{"compound": "CsIO3", "space_group": "Pmn21", "system": "N substituting for O (5-fold site), 1 in 18", "method": "r²SCAN", "substitution energy E_sub [eV]": 4.83}
{"compound": "HfPt3Pd4(100) slab", "space_group": "Immm", "system": "film 9.8 angstroms in thickness", "method": "PBEsol", "electron work function [eV]": 5.04}
{"compound": "MnRh5Cu2", "space_group": "I4/mmm", "system": "V_Mn^0 center, 32-atom simulation cell, with respect to the elemental phases", "method": "MACE-MPA-0 (machine-learned potential)", "E_f [eV]": 2.39}
{"compound": "Hf3N", "space_group": "R-3c", "system": "Zr_Hf center, 1-in-24 replacement", "method": "LDA", "remark": "doubtful: it includes the strain energy of another functional's geometry", "substitution energy E_sub [eV]": 0.05}
{"compound": "La3Rh2AgIn3", "space_group": "P31m", "system": "Rh_La^0 center, periodic cell with 27 atoms", "method": "r²SCAN", "remark": "doubtful: the average over energy may be far from the value at the Fermi level itself, and can even change the other way", "DOS within ~0.4 eV of E_F [states/eV per atom]": 0.586}
{"compound": "In3Se4", "space_group": "R-3m", "system": "Ir_In center (6-fold site), 1-in-12 replacement", "method": "SevenNet-0 (machine-learned potential)", "remark": "doubtful: it includes the strain energy of another functional's geometry", "substitution energy E_sub [eV]": 0.82}
{"compound": "MgCd2Se3", "space_group": "P-3m1", "method": "MS2", "remark": "doubtful: it includes the strain energy of another functional's geometry", "E_form [eV/atom]": -0.76}
{"compound": "BaSrSn2F12", "space_group": "R-3m", "method": "PET-MAD-S 1.6 (machine-learned potential)", "E_form [eV/atom]": -3.36}
{"compound": "Ir5Ge7", "space_group": "I4mm", "system": "Ge_Ir^0 center (10-fold site), 36-atom simulation cell, Ge-rich chemical potentials", "method": "MACE-MPA-0 (machine-learned potential)", "E_f [eV]": 0.58}
{"compound": "LiFeSn2O6", "space_group": "C2/c", "method": "r²SCAN", "remark": "not the ground state; doubtful", "direction-averaged hole mass m_h (harmonic mean) [mₑ]": 4.706}
{"compound": "A15 Mo3Sn", "space_group": "Pm-3n", "system": "Y_Sn center, 1-in-8 replacement", "method": "MACE-MPA-0 (machine-learned potential)", "substitution energy E_sub [eV]": 2.08}
{"compound": "Sc4N2Se3", "space_group": "C2/m", "system": "V_Sc^0 center (11-fold site), periodic cell with 27 atoms", "method": "r²SCAN+rVV10", "maximum local spin moment [μB]": 0.656}